Calculated properties

CCHC(C)CH(C)O* on Ru(10-11) | rev-vdW-DF2 | total net Bader charge summed over the adsorbate atoms: -2.06 e | work function change upon adsorption at one adsorbate per 0.93 nm²: -0.28 eV | highest-frequency harmonic mode of the adsorbate: 3033 1/cm